amorphous In2O3, O atom (bonded to 4 In at 2.11 to 2.23 Å), defect-free, quenched sample 4 by r2SCAN with semicore states (remark: such values missed their lab check; a learned potential made the glass) -> C_Q(¹⁷O) 1.87 MHz
amorphous InGaZnO$_4$ (a-InGaZnO$_4$), O atom (bonded to 1 In and 2 Ga; 3.97 Å from the defect) at an O vacancy holding one H (charge -1; as H on metal; the missing O was bonded to 3 In and 1 Zn; nearest metals Zn at 1.7 Å, In at 2.0 Å, In at 2.3 Å, In at 2.3 Å and Zn at 3.0 Å) by r²SCAN (remark: such values missed their lab check; a learned potential made the glass; it may ionize in a larger cell; metals trap two of the electrons, and in HSE06 such forms are almost never as stable as charge +1) -> C_Q(¹⁷O) 3.84 MHz, EFG asymmetry parameter η 0.64
amorphous Ga$_2$O$_3$ (a-Ga$_2$O$_3$), O atom (bonded to 3 Ga; 1.85 Å from the defect) at an O vacancy (charge +2; the missing O was bonded to 3 Ga; nearest metals Ga at 1.8 Å, Ga at 2.2 Å, Ga at 2.4 Å, Ga at 2.4 Å and Ga at 3.2 Å) by LAK on r2SCAN geometries (remark: such values missed their lab check; a learned potential made the glass; includes a lasting rearrangement of the glass) -> C_Q(¹⁷O) 5.98 MHz
indium gallium oxide (amorphous, 3 In per 1 Ga), O atom (bonded to 1 In and 2 Ga; to 1 In and 3 Ga without the defect; 3.74 Å from the defect) at interstitial H (charge -1; as a hydroxyl; nearest metals Ga at 2.4 Å, Ga at 2.5 Å, In at 2.7 Å, Ga at 2.8 Å and In at 3.0 Å) by LAK on r2SCAN geometries (remark: such values missed their lab check; a learned potential made the glass; it may ionize in a larger cell; metals trap two of the electrons, and in HSE06 such forms are almost never as stable as charge +1; includes a lasting rearrangement of the glass) -> C_Q(¹⁷O) -4.68 MHz
amorphous phase of In-Ga-Zn-O with 2:2:1 cation stoichiometry, O atom (of a hydroxyl; neighbours In at 2.15 Å (which has 5 O), In at 2.22 Å (7 O); H at 0.980 Å; 0.98 Å from the defect) at interstitial H (charge -1; as a hydroxyl; nearest metals Zn at 2.4 Å, In at 2.7 Å, In at 2.8 Å, Ga at 2.9 Å and In at 3.1 Å) by LAK on r2SCAN geometries (remark: such values missed their lab check; a learned potential made the glass; metals trap two of the electrons, and in HSE06 such forms are almost never as stable as charge +1; the sign means little, as η is near 1) -> C_Q(¹⁷O) -5.50 MHz, EFG asymmetry parameter η 0.81
amorphous In-Ga-Zn oxide (In:Ga:Zn = 3:1:2), O atom (bonded to 2 In and 2 Zn at 1.98 to 2.18 Å), defect-free, quenched sample 2 by r²SCAN (remark: such values missed their lab check; a learned potential made the glass) -> C_Q(¹⁷O) 2.52 MHz, EFG asymmetry parameter η 0.75
amorphous phase of In-Ga-Zn-O with 4:2:3 cation stoichiometry, O atom (bonded to 1 In, 1 Ga and 2 Zn at 1.89 to 2.25 Å), pristine, quenched model 6 by LAK on r2SCAN geometries (remark: such values missed their lab check; a learned potential made the glass) -> C_Q(¹⁷O) 3.60 MHz
amorphous phase of In-Ga-Zn-O with 5:1:3 cation stoichiometry, O atom (bonded to 1 In, 1 Ga and 1 Zn; 3.25 Å from the defect) at interstitial H (charge +1; as a hydroxyl; nearest metals Ga at 2.4 Å, Zn at 2.5 Å, Zn at 2.6 Å, Zn at 3.1 Å and Ga at 3.2 Å) by LAK on r2SCAN geometries (remark: such values missed their lab check; a learned potential made the glass; includes a lasting rearrangement of the glass) -> C_Q(¹⁷O) 4.45 MHz
indium zinc oxide (amorphous, 2 In per 1 Zn), O atom (bonded to 3 In at 2.09 to 2.14 Å), pristine, quenched model 1 by r²SCAN (remark: such values missed their lab check; a learned potential made the glass) -> C_Q(¹⁷O) 4.06 MHz, EFG asymmetry parameter η 0.48
amorphous In-Ga oxide (In:Ga = 1:1), O atom (bonded to 2 In and 1 Ga; 2.52 Å from the defect) at interstitial H (charge -1; as H on metal; nearest metals Ga at 1.7 Å, Ga at 2.2 Å, In at 2.3 Å, In at 2.9 Å and Ga at 3.1 Å) by r²SCAN (remark: such values missed their lab check; a learned potential made the glass; usually not the lowest form at this charge; includes a lasting rearrangement of the glass) -> C_Q(¹⁷O) 3.62 MHz, EFG asymmetry parameter η 0.14
amorphous phase of In-Ga-Zn-O with 3:2:1 cation stoichiometry, O atom (bonded to 2 In, 1 Ga and 1 Zn; 2.40 Å from the defect) at an O vacancy holding one H (charge +1; as H on metal; the missing O was bonded to 2 In and 2 Ga; nearest metals In at 2.0 Å, Ga at 2.3 Å, In at 2.3 Å, Ga at 2.4 Å and In at 2.9 Å) by LAK on r2SCAN geometries (remark: such values missed their lab check; a learned potential made the glass) -> C_Q(¹⁷O) 2.75 MHz
gallium zinc oxide (amorphous, 1 Ga per 2 Zn), O atom (bonded to 2 Ga and 2 Zn; 3.89 Å from the defect) at interstitial H (charge +1; as a hydroxyl; nearest metals Ga at 2.4 Å, Zn at 2.4 Å, Zn at 2.4 Å, Zn at 2.7 Å and Zn at 2.9 Å) by HSE06 on r2SCAN geometries (remark: such values missed their lab check; a learned potential made the glass; includes a lasting rearrangement of the glass) -> C_Q(¹⁷O) -0.57 MHz
amorphous phase of In-Ga-Zn-O with 10:1:1 cation stoichiometry, O atom (bonded to 2 In and 1 Ga at 1.87 to 2.31 Å), pristine, quenched model 4 by r²SCAN (remark: such values missed their lab check; a learned potential made the glass) -> C_Q(¹⁷O) 4.97 MHz, EFG asymmetry parameter η 0.50
indium zinc oxide (amorphous, 1 In per 1 Zn), O atom (bonded to 3 In and 1 Zn; 2.70 Å from the defect) at an O vacancy holding two H (charge +2; as one H on metal and a hydroxyl; the missing O was bonded to 3 In and 1 Zn; nearest metals Zn at 1.9 Å, In at 2.2 Å, In at 2.2 Å, In at 2.7 Å and Zn at 3.3 Å) by LAK on r2SCAN geometries (remark: such values missed their lab check; a learned potential made the glass; the structure isn't a minimum in HSE06) -> C_Q(¹⁷O) 1.01 MHz
amorphous phase of In-Ga-Zn-O with 1:4:1 cation stoichiometry, O atom (bonded to 1 In and 2 Ga; 2.79 Å from the defect) at an O vacancy (charge +2; the missing O was bonded to 1 In and 2 Ga; nearest metals In at 2.2 Å, Ga at 2.7 Å, Ga at 2.8 Å, In at 3.3 Å and Ga at 3.5 Å) by LAK on r2SCAN geometries (remark: such values missed their lab check; a learned potential made the glass; the sign means little, as η is near 1) -> C_Q(¹⁷O) -4.65 MHz
amorphous phase of In-Ga-Zn-O with 2:1:1 cation stoichiometry, O atom (bonded to 3 In and 1 Zn at 2.01 to 2.21 Å), pristine, quenched model 3 by r²SCAN (remark: such values missed their lab check; a learned potential made the glass) -> C_Q(¹⁷O) 4.27 MHz, EFG asymmetry parameter η 0.07